{"compound": "Zn4SeS3", "space_group": "P-43m, #215", "system": "hafnium atom occupying a zinc lattice site (Hf_Zn), ordered structure, atoms exchanged with the bulk elements", "method": "DFT-HSE06", "remark": "a hybrid suits this metal reservoir poorly; not checked against measurements", "energy of defect formation with the Fermi level at the gap centre [eV]": 0.09, "q minimizing the formation energy E_f(q) at E_F = E_g/2 above the VBM [e]": 2, "formation energy (charge +2, Fermi level at VBM) [eV]": -2.94, "formation energy (charge +1, Fermi level at VBM) [eV]": -0.93, "formation energy (charge 0, Fermi level at VBM) [eV]": 1.73}
{"compound": "dipalladium silicide", "space_group": "P-62m, #189", "system": "structure type Fe2P, tensile axis ∥ [0001], other σ_ij = 0", "method": "DFT-r2SCAN", "remark": "past the first instability in r2SCAN", "lateral strain ε_lat normal to the plane containing the load axis and [2-1-10] at 12.5% longitudinal tensile strain [%]": -4.0, "lateral strain ε_lat normal to the plane containing the load axis and [2-1-10] at 15% longitudinal tensile strain [%]": -4.6, "lateral strain ε_lat normal to the plane containing the load axis and [2-1-10] at 17.5% longitudinal tensile strain [%]": -5.1, "lateral strain ε_lat normal to the plane containing the load axis and [2-1-10] at 20% longitudinal tensile strain [%]": -5.6, "lateral strain ε_lat normal to the plane containing the load axis and [2-1-10] at 22.5% longitudinal tensile strain [%]": -6.0, "lateral strain ε_lat normal to the plane containing the load axis and [2-1-10] at 25% longitudinal tensile strain [%]": -6.4}
{"compound": "In-site-doped InAs (F-43m) with 5.6×10²⁰ Ti atoms per cm³ (3.12% of that sublattice)", "system": "periodic charge-neutral dopants, lattice of the undoped crystal from vdW-corrected r2SCAN (rVV10), site point group -42m, no spin-orbit coupling", "method": "LAK on r²SCAN geometries", "remark": "not checked against measurements; another form is close in energy, and other methods may prefer it", "CBM weight on Ti [%]": 0.5, "CBM exchange splitting ΔE_ex (minority − majority) [eV]": 0.009}
{"compound": "a-InGaZnO (In:Ga:Zn = 3:2:1)", "system": "O atom (bonded to 2 In and 1 Ga; 2.68 Å from the defect) at interstitial H (charge -1; as H on metal; nearest metals Zn at 1.8 Å, In at 1.9 Å, Ga at 2.6 Å, Ga at 3.0 Å and In at 3.0 Å)", "method": "HSE06 on r²SCAN geometries", "remark": "such values missed their lab check; a learned potential made the glass; usually not the lowest form at this charge", "C_Q (e²qQ/h) of ¹⁷O [MHz]": 5.02}
{"compound": "Si dangling bond with C, C, N back bonds plus an extra F, near the interface of nitrided SiO2 and 4H-SiC(11-20)", "system": "d = 0.7 Å into 4H-SiC from interface 1", "method": "HISS", "remark": "one site in one model; the site was built around H, so may be tight; a lower structure may be missing; not checked against measurements", "dissociation energy for release of a free F atom, defect charge q = 0 in both initial and final states [eV]": 6.72, "F binding energy E_b (vs. free atom, positive = bound, E_F at the 4H-SiC VBM) [eV]": 5.08, "F removal energy referenced to the free atom at E_F = (E_c + E_v)/2 of 4H-SiC (positive if bound) [eV]": 6.72, "binding energy relative to an isolated F atom with the Fermi level at the conduction band minimum of 4H-SiC (positive = bound) [eV]": 6.27}
{"compound": "InGaZnO4 (R3m) with Zr on 4% of the In sites (4.9×10²⁰ cm⁻³)", "system": "crystal with Ga and Zn in separate layers, periodic array of neutral dopants, at the undoped r2SCAN lattice, no spin-orbit coupling", "method": "LAK on r²SCAN geometries", "remark": "the same calculation in HSE06 missed its lab check", "optical band gap widening of the undoped host with the same number of electrons in the rigid-band model [eV]": 0.766, "rigid-band conductivity effective mass of the pure host at the same free-electron density [m₀]": 0.359, "unscreened ħω_p (undoped host, rigid bands, same electron concentration) [eV]": 1.37}
{"compound": "gallium monophosphide", "system": "gallium vacancy complexed with hydrogen in an interstitial position (V_Ga–H_i), charge 0, spin 1, about C3v symmetry, nucleus: P with 4 Ga at 2.36 to 2.37 Å, 3.9 Å from the atom with the most spin, mean of 3 alike", "method": "PBEsol on HSE06 geometries", "remark": "the isotropic part lacks core polarization; in a test radical the isotropic part was over 25% off the all-electron value", "³¹P Fermi contact hyperfine constant [MHz]": 9.49, "b(³¹P) (A∥ = a + 2b) [MHz]": 6.49}
{"compound": "one Ar atom on free-standing graphene with a trivacancy", "system": "in its physisorption well", "method": "r²SCAN+rVV10", "distance from the centre plane of the sheet [Å]": 2.99, "distance to the defect center projected onto the sheet plane [Å]": 0.07, "Bader charge q on the Ar atom [e]": -0.01, "shortest distance between the guest Ar and the C atoms of the sheet [Å]": 3.38, "maximum displacement magnitude u_max among sheet atoms [Å]": 0.03, "total magnetic moment μ_tot (spin contribution) [μB]": 1}